At the one-shot HSE06 on r²SCAN+rVV10 orbitals and geometries level, a slab model of the tetragonal Hf0.5Zr0.5O2 (100) surface (P42/nmc, free-standing, 8 cation layers) (indexed on a 3.6 × 3.6 × 5.2 Å cell, Hf and Zr in alternate planes, with 1 H2O taken up on each face per 37 Å² cell) (remark: the same calculation in r2SCAN+rVV10 missed its lab check; the bare film is only metastable; it may have no barrier to the lower form; only metastable) shows an energy change from the bare film (per H2O taken up, negative if favorable) of -2.098 eV.
According to r²SCAN on r²SCAN+rVV10 geometries, a slab model of the tetragonal ZrO2 (001) surface (P42/nmc, free-standing, 6 cation layers) (indexed on a 3.6 × 3.6 × 5.2 Å cell, with 1 × (O replaced by 2 F) on each face per 26 Å² cell) (remark: not checked against measurements; the film left that phase as it relaxed, and what it became depends on the search; the bare film is only metastable) has an energy change from the bare film (per O replaced by 2 F, taking up HF and giving off H2O, negative if favorable) of -2.728 eV.
According to r²SCAN+rVV10, a free-standing (011) film of 8 cation layers cut from polar orthorhombic (Pca21) HfO2 (polar axis c, with 3 H2O taken up on each face and 1 × (H⁺ taken off on the positive face and H⁺ added on the negative face) per 37 Å² cell) (remark: not checked against measurements; the bare film is only metastable) has an energy change from the bare film (per cell, taking up H2O, negative if favorable) of -10.428 eV.